Computed values

compound; symmetry; system; functional; remark; result
H-terminated Si₀.₅Ge₀.₅(100)-(2×1) with one H per dimer atom; -; reaction Si-H* + AlCl3 → Si-AlCl2* + HCl (ligand exchange on a hydrogen-ended surface), 1.22 nm² simulation cell; rev-vdW-DF2//r2SCAN+rVV10; "not checked against measurements; one random arrangement of the alloy"; "activation barrier (from the adsorbed state) 1.37 eV; transition-state energy (relative to the separated reactants) 0.67 eV; reverse barrier (from the adsorbed products) 0.31 eV; overall barrier (largest rise from any state to a later one, desorption included) 1.54 eV"
CuAu-ordered Ga₀.₅Al₀.₅As; -; platinum in an interstitial position, alloy with ordered site occupancies; r2SCAN with HSE06 band edges; "a lower state may be missing; a further charge may be stable"; "highest stable charge 1 e; lowest stable charge 0.00 e"
zinc-blende GaAs; F-43m; boron-for-gallium substitution paired with an arsenic-site vacancy, total magnetization (μB): 0 for q = +1, 1 for q = 0, metastable minimum for q = 0; r²SCAN; this method missed its lab check; "transition level above valence band (+1/0) 0.77 eV; transition level below conduction band (+1/0) 0.19 eV"
reaction Ru(CH3C(O)CC(CH3)O)(acac)* → Ru(acac)* + CH3C(O)CC(CH3)O* on Al-terminated RuAl(100); -; acac: acetylacetonate; rev-vdW-DF2; -; "Ru-O distance in the transition state (breaking bond) 3.77 Å; magnitude of the transition state's imaginary frequency (rigid slab) 110 cm-1; net Bader charge on the adsorbate in the transition state -4.33 e"
baddeleyite-type HfO₂; -; aluminum-for-hafnium substitution paired with a strontium-for-hafnium substitution, charge -3, atom: Sr with 7 O at 2.29 to 2.56 Å, part of the defect; PBEsol ΔSCF on r2SCAN geometries; such values missed their lab check, which had only other elements; core-level Sr 3d binding-energy shift (relative to Sr on Hf's site at charge -2) 0.14 eV
amorphous-phase Ga₂O₃; -; "Ga atom (neighbours O at 1.86, 1.89 and 1.92 Å; nearest metal Ga at 2.82 Å; 3.09 Å from the defect) with the most spin in its sphere at an O vacancy holding one H (charge 0; as H on metal; the missing O was bonded to 3 Ga; nearest metals Ga at 1.8 Å, Ga at 2.3 Å, Ga at 2.8 Å, Ga at 3.1 Å and Ga at 3.6 Å)"; HSE06 on r2SCAN geometries; "a learned potential made the glass; this form is never the stable one in HSE06"; "net s spin on the atom (in its PAW sphere) 0.195 electrons; net p spin on the atom (in its PAW sphere) 0.114 electrons; net d spin on the atom (in its PAW sphere) 0.008 electrons"
gaseous B(NH2)3; -; name: triaminoborane; binary-encounter-Bethe (BEB) theory on G0W0 levels//ωB97X-D3(BJ); not checked against measurements; electron energy at the peak of the ionization cross section 76 eV
hafnon (HfSiO₄); -; silicon-on-hafnium antisite paired with a silicon-on-hafnium antisite, charge -2, atom: O with 2 Si at 1.59 to 1.62 Å, 1.6 Å from the defect; HSE06 ΔSCF on r2SCAN geometries; such values missed their lab check; core-level O 1s binding-energy shift (relative to the perfect crystal) -0.44 eV
hexagonal GaN; -; boron-for-gallium substitution paired with a scandium-for-gallium substitution, charge +1, spin 1/2, about Cs symmetry, nucleus: N with 4 Ga at 1.93 to 1.96 Å, 2.98 Å from the atom with the most spin, mean of 2 alike; r2SCAN on HSE06 geometries; in a test radical the isotropic part was over 25% off the all-electron value; "isotropic ¹⁴N hyperfine coupling a 4.83 MHz; axial ¹⁴N hyperfine coupling b (A∥ = a + 2b) 3.00 MHz"
reaction AlH2(Cp)* → AlH2* + (Cp)* on Al-terminated NiAl(100); -; -; harmonic transition-state theory on rev-vdW-DF2; "this method missed its lab check on barriers; the barrier may be far too high, as the top wasn't joined to the reactant; no saddle, as the path falls straight to the products"; "log10 of the backward rate constant in s⁻¹ (300 °C, per site at unit coverages) 4.6; log10 of the reaction probability per collision from the gas (300 °C) 0.0"
Ge diffusion along the (11-21)[1-100] symmetric tilt grain boundary in hcp Ru; -; -; RPBE; the same calculation in r2SCAN missed its lab check; "migration barrier of the pair of substitutional Ge and a vacancy on Ru sites (along [1-100]) 1.37 eV; migration barrier of the pair of substitutional Ge and a vacancy on Ru sites (along [11-2-6]) 1.44 eV"
N on O's site near the interface of SiO2 on Si(001); -; 1.3 Å into the amorphous SiO2 from interface 2, at a site bonded to 2 Si, Fermi level at the VBM of Si, against N2 molecules and O2 molecules; r²SCAN; "one site in one model; includes a wider rearrangement of the stack; not checked against measurements"; "formation energy (charge +1) 5.33 eV; formation energy (charge 0) 5.14 eV; formation energy (charge -1) 4.23 eV"
BH₂N(C(CH₃)(NCH₃))(CH₃)* → Me-amd* + BH₂* on the Rh(111) surface; -; Me-amd: N,N'-dimethylacetamidinate; RPBE//rev-vdW-DF2; a lower, chelated state may have been missed; activation barrier from the adsorbed reactant 0.77 eV
ZnTe; F-43m; cleavage fracture on (100) planes, fracture surfaces ending in Zn and Te layers respectively, originally 1.53 Å apart; r2SCAN+rVV10 on r2SCAN geometries; "not checked against measurements; the clean faces are a reconstruction, which may need heat to form; may depend on the slab's thickness"; relaxed work of separation (both faces together, in the 1×1 cell) 2.65 J/m²
amorphous SiO₂ with 1.4 free OH per nm²; -; ligand transfer O* + PF5 → O-PF4* + F*, which hands F to a top Si atom (originally bonded to 4 O), in-plane supercell area: 1.45 nm2; transition-state theory on rev-vdW-DF2//r2SCAN+rVV10; "not checked against measurements; one patch of a glass that a learned potential made; the site is in a strained three-membered ring; the surface is metastable, as it has a lower form"; "log10 of the rate of crossing the barrier in s⁻¹ (from the gas at 1 Torr, per free site, 150 °C) -0.6; log10 of the rate of crossing the barrier in s⁻¹ (from the gas at 1 Torr, per free site, 250 °C) -0.4; log10 of the rate of crossing the barrier in s⁻¹ (from the gas at 1 Torr, per free site, 350 °C) -0.3; log10 of the rate constant of crossing the barrier in s⁻¹ (from the adsorbed state, 150 °C) 6.9; log10 of the rate constant of crossing the barrier in s⁻¹ (from the adsorbed state, 250 °C) 7.9; log10 of the rate constant of crossing the barrier in s⁻¹ (from the adsorbed state, 350 °C) 8.6"
Cl at the Σ17 (530)[001] symmetric tilt grain boundary in bcc W; -; one solute atom per 0.88 nm²; RPBE; only its sign in r2SCAN was checked against measurements; Rice-Wang change in the work of separation per solute atom (negative if embrittling) (solute left where the cleavage finds it) -4.35 eV
rutile TiO₂; P4₂/mnm; gold-for-titanium substitution, net moment 1 μB in the 0 state and 0 μB in the -1 state, metastable atomic configuration in the 0 and -1 states; r²SCAN; "one charge is never the lowest (negative U); depends on the cell's size; a lower state was found; this method missed its lab check"; "transition level above valence band (0/-1) 1.10 eV; transition level below conduction band (0/-1) 1.12 eV"
amorphous In-Ga-Zn-O (In:Ga:Zn = 3:2:1); -; "O atom (bonded to 4 In; 3.80 Å from the defect) at an O vacancy holding one H (charge -1; as H on metal; the missing O was bonded to 4 In; nearest metals In at 1.9 Å, In at 2.1 Å, In at 2.4 Å, In at 2.9 Å and Ga at 3.5 Å)"; r²SCAN; "not checked against measurements; a learned potential made the glass; it may ionize in a larger cell; metals trap two of the electrons, and in HSE06 such forms are almost never as stable as charge +1; without the cell's charged background, about 0.2 eV higher per unit of positive charge; with the core hole its sign may differ"; "initial-state O 1s binding-energy shift (relative to its element's mean in the defect-free film) -0.12 eV; initial-state O 1s binding-energy shift (relative to the same atom without the defect) -0.12 eV"
perovskite BaTiO₃:La,Al (4 La_Ba + 4 Al_Ti per 8 f.u.); -; single quasirandom supercell relaxed to zero stress, Cc, pseudocubic axes ordered a ≤ b ≤ c; r2SCAN+rVV10; not checked against measurements; "lattice constant a 3.886 Å; lattice constant b 3.886 Å; lattice constant c 3.894 Å; volume per formula unit 58.81 Å³; mean bond angle at the anions that join octahedra 175.5 degrees"
α-PdCl₂(110) surface; -; reaction Pd(C2H5)* + Cl* + C2H6(g) → Pd(C2H5)2* + HCl(g) at a top Pd atom (originally bonded to 4 Cl), in-plane supercell area: 1.55 nm2; rev-vdW-DF2//r2SCAN+rVV10; "not checked against measurements; a state may be metastable"; reaction energy of the ligand's uptake 1.30 eV
an S vacancy with added F near the interface of h-BN on monolayer MoS2; -; 1.5 Å into the monolayer MoS2 from interface 1; HSE06+D3(BJ); "one site in one model; the defect moves or rebonds away from this site; includes a wider rearrangement of the stack; not checked against measurements"; "binding energy (positive if bound) relative to a free F atom (charge +1 before and after) 5.43 eV; binding energy (positive if bound) relative to a free F atom (charge 0 before and after) 4.31 eV; binding energy (positive if bound) relative to a free F atom (Fermi level at the VBM of monolayer MoS2) 5.43 eV; binding energy (positive if bound) relative to a free F atom (Fermi level at mid-gap of monolayer MoS2) 4.44 eV"
TaC; Fm-3m; vacancy-assisted iridium migration, substituting for C, as a complex with a vacant C site; optB86b-vdW on r2SCAN geometries; "not checked against measurements; activation energies built on it missed their lab check"; "migration barrier (in all three dimensions) 3.03 eV; top of the highest hop in which the guest moves (above the lowest guest-vacancy pair) 2.20 eV"
the reaction Mo((CH3)3CN)2Cl2* → Mo((CH3)3CN)2Cl* + Cl* on Mo(110) precovered with 11.4 Si per nm²; -; 1.75 nm² cell; harmonic transition-state theory on RPBE//rev-vdW-DF2; "the surface itself rearranges; may be too fast, as any rise to the separated fragments isn't counted"; log10 of the reaction probability per collision from the gas (300 °C) -13.6
regular Hf atom (as a self-trapping site) near the interface of HfO2/nitrided SiO2 on Si(001); -; 0.5 Å into the amorphous SiO2 from interface 3, the second interface of SiO2 with HfO2, at a site bonded to 2 N + 3 O, Fermi level at the VBM of Si; HSE; "one site in one model; not checked against measurements"; formation energy from the neutral site as built (charge 0) 0.00 eV
β-Si3N4(0001) with 6.0 NH2 and 6.0 NH per nm²; -; "Cr atom (in C5CrO5; bonded to 5 C, and to N of the surface) of the adsorbed product of the step Cr(CO)6 → Cr(CO)5* + CO, coverage 0.67 per nm²"; HSE06 ΔSCF on r2SCAN+rVV10 geometries; "its lab check passed, but had no case like this; its calibration, in a metal, may not carry over; the product may have lower forms; less sure for a transition metal in a compound"; core-level Cr 2p3/2 binding energy (from the vacuum level of the adsorbate-free surface, calibrated to one measured line) 579.06 eV
IrSi; Pnma; chromium-for-iridium substitution, element-rich limits at μi = μi(pure element) or where a vacancy formation energy reaches zero, other compounds neglected; RPBE on r2SCAN geometries; not checked against measurements; "solution energy (Ir-rich, Cr from bulk Cr) 0.96 eV; solution energy (Si-rich, Cr from bulk Cr) -0.37 eV"
Ti₂N; P4₂/mnm; antimony-for-nitrogen substitution; optB86b-vdW on r2SCAN geometries; not checked against measurements; solution energy (against bulk Sb and N2) 9.01 eV
wurtzite ZnO; P6₃mc; antimony-for-zinc substitution, net spin moment: 1 μB for charge +2, 0 μB for charge +1; HISS; "one charge is never the lowest (negative U); such values missed their lab check"; "vertical emission energy if radiative (electron capture at charge +2) 0.56 eV; vertical photoionization energy (electron release from charge +1) 2.56 eV; vertical emission energy if radiative (hole capture at charge +1) 0.90 eV; vertical photoionization energy (hole release from charge +2) 2.91 eV"
Cu-substituted Mo site at the tetragonal MoSi₂(110)–bcc Ta(110) coincidence-lattice interface; -; area per solute 1.06 nm², surface cell ratio 3:7, relative rotation 24.7°, residual Ta strain 1.4% / -3.1%; GGA-PBEsol; "the same calculation in r2SCAN missed its lab check; an idealized interface, with no sites tried inside the Ta; the conductor would break within itself first"; Rice-Wang change in the work of separation per solute atom (negative if embrittling) (solute on the Ta fracture surface) -0.05 eV
zircon-type ZrSiO₄; -; zirconium-site vacancy, net spin moment: 1 μB for charge -3, 0 μB for charge -4; HSE; one charge is never the lowest (negative U); "mass-weighted displacement ΔQ between the charge states (-3/-4) 2.14 amu^½ Å; largest displacement of an atom between the charge states (-3/-4) 0.19 Å"
an extra In atom in amorphous Zr2Al2O7; -; charge +1, Fermi level at mid-gap, mean over cells' lowest sites; r²SCAN; "not checked against measurements; a learned potential made the glass"; "solution energy (against bulk In) 1.25 eV; solution energy (against a free In atom) -1.14 eV"
mono(dimethylamino)silane on bare GaP(110); -; molecular adsorbate, areal density 0.80 nm⁻²; rev-vdW-DF2//r2SCAN+rVV10; the same calculation in r2SCAN+rVV10 missed its lab check; adsorption energy (negative if bound) -0.84 eV